Q: What does hybrid DFT (HSE06) give for the (110) facet of tetragonal intermetallic Y3PdCu2 in P4/mmm, #123 (film thickness 4.9 Å)?
A: The WF is 3.0 eV.

Task: estimate the DFT (r2SCAN) result for a neutral Mg-on-Ga antisite (site 1 of 2) in MgGa2HfO6 in R3 (40-atom cell).
Answer: theoretical widest band gap in the vicinity of the Fermi level 4.510 eV and theoretical HOMO-LUMO gap 0.000 eV